CoPtGeSi (Pmc21, orthorhombic) was studied in MACE-MPA-0 (machine-learned potential) (remark: without LO-TO splitting), where its highest phonon wavenumber at q = 0 (without LO–TO splitting) equals 362 cm⁻¹. MgInSc2Ni (Cmcm, orthorhombic) was studied in TM, where its DOS within ~0.4 eV of EF equals 0.608 states/eV per atom.